Formula, Space group, Theory, Calculated bandgap energy [eV]
Ag3BO3-I, R32, HSE06 hybrid DFT, 0.97